Computed values

Compound & Symmetry & System & Method & Remark & Result & experiment \\
\hline
As$_{4}$Ga$_{5}$Sb & I$\bar{4}$, tetragonal & substitutional cadmium on the gallium site (next to 4 As), site fraction 1/20 & DFT (PBEsol) & doubtful & substitution energy 0.82 eV & - \\
CdPbSTe(11$\bar{2}$0) surface & R3m, rhombohedral & 4.2 Å thick film & PET-OMat-S (machine-learned potential) & - & surface energy 0.07 J/m2 & - \\
Fe$_{3}$Ni$_{2}$Pt(100) surface & Pmma, orthorhombic & 5.5 Å thick film & DFT (PBEsol) & - & mean distance to the nearest neighbour 2.457 Å; distance between the film's outermost nuclei 3.751 Å; shortest distance between two atoms 2.390 Å & - \\
HgMg2CdTe4 & Cm & - & DFT (PBEsol) & - & volume 33.9 Å³/atom & - \\
Co$_{8}$Pt$_{3}$ & C2/m, monoclinic & - & PET-OMat-S (machine-learned potential) & - & energy of formation -0.06 eV/atom & - \\
Cd$_{4}$Hg$_{2}$Se$_{5}$Te & Cm, monoclinic & neutral vacancy on the cadmium sublattice (site 2 of 4), 36-atom supercell, elemental reference states & hybrid DFT (HSE06) & doubtful: it includes the strain energy of another functional's geometry & defect formation energy 3.96 eV & - \\
Al$_{12}$Cr(001) surface & Im$\bar{3}$, cubic & 7.5 Å thick film & rMS-RPBEl & - & computed band gap 0.00 eV & - \\
GePt$_{9}$Ti$_{2}$ & P4/mmm, tetragonal & neutral vacancy on the platinum sublattice (site 3 of 4), 24-atom supercell & hybrid DFT (HSE06) & doubtful: the average over energy may be far from the value at the Fermi level itself, and can even change the other way & density of states within about 0.4 eV of the Fermi level 0.244 states/eV per atom & - \\
C$_{4}$Hf$_{5}$N & C2/m, monoclinic & - & PET-MAD-S 1.6 (machine-learned potential) & - & shear modulus (Hill average) 173.6 GPa; Young's modulus (Hill average) 414.2 GPa; Poisson's ratio (Hill average) 0.193; longitudinal speed of sound in a polycrystal 5.957 km/s; transverse speed of sound in a polycrystal 3.675 km/s; elastic Debye temperature 522.5 K & - \\
K2NaCdF6 & I4/m & (100) surface, 9.0 Å film & DFT (r2SCAN) & doubtful: the average over energy may be far from the value at the Fermi level itself, and can even change the other way & density of states within about 0.2 eV of the Fermi level 1.205 states/eV per atom & - \\
IrSc$_{6}$Te$_{2}$ & P31m, trigonal & substitutional selenium on the tellurium site, site fraction 1/12 & r²SCAN+SOC & - & density of states within about 0.4 eV of the Fermi level 0.862 states/eV per atom & - \\
La$_{2}$O$_{6}$PtZn & C2/m, monoclinic & substitutional aluminum on the zinc site, site fraction 1/4 & r²SCAN+D3(BJ)-ATM & - & substitution energy -2.84 eV & - \\
BaNb4O6 & P4/mmm & B substituting for O (6-fold site), 1 in 24 & DFT (r2SCAN) & - & lattice constant a 4.192 Å; lattice constant c 8.335 Å; mean distance from the doped site to its 2 nearest neighbours 2.069 Å; change in volume per atom 1.482 % & - \\
Rh$_{3}$Ti & Pm$\bar{3}$m, cubic & substitutional magnesium on the rhodium site, site fraction 1/24 & r²SCAN+SOC & - & density of states within about 0.4 eV of the Fermi level 0.837 states/eV per atom & - \\
Rh$_{2}$TaZn(100) surface & I4/mmm, tetragonal & 6.1 Å thick film & DFT (PBEsol) & - & surface energy 2.64 J/m2 & - \\
Al$_{2}$In$_{2}$NP$_{3}$ & Pmm2, orthorhombic & substitutional germanium on the phosphorus site (site 1 of 2), site fraction 1/12 & hybrid DFT (HSE06) & doubtful: it includes the strain energy of another functional's geometry & substitution energy 2.23 eV & - \\
Al$_{2}$C$_{3}$V$_{5}$ & R$\bar{3}$m, rhombohedral & neutral vacancy on the carbon sublattice (site 2 of 2), 40-atom supercell & DFT (PBEsol) & - & density of states within about 0.4 eV of the Fermi level 0.525 states/eV per atom & - \\
Cu$_{2}$Si$_{2}$U & P4/nmm, tetragonal & neutral copper on the uranium site, 30-atom supercell & hybrid DFT (HSE06) & - & density of states within about 0.4 eV of the Fermi level 0.274 states/eV per atom; spin polarisation near the Fermi level 5.55 %; net spin moment of the cell 10.84 μB; largest spin moment on one atom 2.000 μB & - \\
Sc$_{4}$Se$_{3}$Si(100) surface & I4/mmm, tetragonal & 13.5 Å thick film & DFT (PBEsol) & - & work function 3.39 eV & - \\
Mn2ZrSe4 & P-1 & - & PBEsol+DMFT & - & computed band gap 0.59 eV & - \\
Al$_{2}$S$_{3}$ & R$\bar{3}$c, rhombohedral & - & hybrid DFT (HSE06) & - & computed band gap 3.39 eV & Al2S3 (P61): band gap = 4.1 eV \\
Ga2Te5 & I4/m & Ta substituting for Ga, 1 in 8 & SevenNet-l3i5 (machine-learned potential) & - & substitution energy 0.77 eV & - \\
Ge4N4SO & Cm & - & SevenNet-0 (machine-learned potential) & - & shear modulus (Hill average) 46.29 GPa; Young's modulus (Hill average) 114.1 GPa; highest zone-centre vibration of the computed cell 818.8 cm⁻¹; energy of mixing from Ge2N2O and Ge2N2S in the Cmc21 structure 9.455 meV/atom; Poisson's ratio (Hill average) 0.233; longitudinal speed of sound in a polycrystal 5.518 km/s & - \\
Mg$_{3}$MnN$_{3}$ & P3, trigonal & neutral magnesium on the manganese site, 42-atom supercell & hybrid DFT (HSE06) & - & computed widest gap near the Fermi level 0.653 eV; computed gap between filled and empty levels 0.015 eV; net spin moment of the cell 3 μB; largest spin moment on one atom 2.346 μB & - \\